According to rev-vdW-DF2, orthorhombic SnSe (Pnma, No. 62) (+3.38% shear strain between [010] and [001]) has a calculated energy band gap of 0.5 eV. Measurements on unstrained SnSe (Pnma) find a band gap of 0.9 eV (indirect).

At the rev-vdW-DF2 level, SrLaPt2P2 (P-3m1) (+2% biaxial strain in the (0001) plane) shows a N(E) within ~0.2 eV of EF of 0.246 states/eV per atom.